Computed values

At the GGA-PBEsol level, MgCo2P2 (I4/mmm) shows a mean density of states in a window of roughly ±0.4 eV centred on E_F of 0.556 states/eV per atom.
According to HSE, Sb incorporated on the As sublattice in Sc4AsSe3 (I4/mmm) (substitution level 1/4) has a mean density of states in a window of roughly ±0.4 eV centred on E_F of 0.390 states/eV per atom.
At the OFR2 level, Sc4AsPSe2 (P2/m) shows a mean density of states in a window of roughly ±0.4 eV centred on E_F of 0.413 states/eV per atom.
At the MS0 level, Sc6ZrS8 (Fm-3m) shows a mean density of states in a window of roughly ±0.4 eV centred on E_F of 0.470 states/eV per atom.
According to r²SCAN+D3(BJ)-ATM, HfNb2WSi2 (Fmm2) has a mean density of states in a window of roughly ±0.4 eV centred on E_F of 0.611 states/eV per atom.
At the r²SCAN level, rocksalt plutonium monosulfide shows a mean density of states in a window of roughly ±0.4 eV centred on E_F of 1.724 states/eV per atom, a spin polarisation in the vicinity of the Fermi level of 87.21 % and a maximum local spin moment of 5.072 Bohr magnetons.
At the SOGGA level, antimony phosphide (P-1) shows a mean density of states in a window of roughly ±0.4 eV centred on E_F of 0.237 states/eV per atom.
According to GGA-PBEsol, a neutral Pt antisite on the Zn site (12-fold site) in Pt5Zn6 (Immm) (33-atom supercell) has a mean density of states in a window of roughly ±0.4 eV centred on E_F of 0.295 states/eV per atom.